DFT results

Hf4CuZn [P4/mmm] by DFT (r2SCAN) → wavelength of the reflectance dip 660 nm, R at the reflectance dip 49 %